1. monoclinic hafnium oxide [P2$_1$/c], vanadium replacing Hf, charge +2, spin 1/2, about C1 symmetry, nucleus: O with 1 V at 1.87 Å and 3 Hf at 2.29 to 2.78 Å, 2.44 Å from the atom with the most spin: DFT-HSE06 (remark: a lower, rearranged state exists) principal ¹⁷O hyperfine value (smallest in size) -4.22 MHz, principal ¹⁷O hyperfine value (middle in size) -5.02 MHz, principal ¹⁷O hyperfine value (largest in size) -54.0 MHz, core-polarization part of the isotropic ¹⁷O hyperfine coupling 14.6 MHz